First-principles data

Within r²SCAN, the H_i–Te_Si complex in diamond cubic Si (charge +1, C3v symmetry, local vibrational mode: the highest of 2, mainly a stretch of Si-H) is found to have a deuterium isotopic shift Δν in the harmonic approximation (D substituted for the defect H) of -550.5 cm⁻¹, a ν(H)/ν(D) (harmonic, H → D at the defect) of 1.395 and a change in harmonic wavenumber when one silicon-28 atom 1.52 Å from the defect's hydrogen is replaced by silicon-30 of -1.8 cm⁻¹.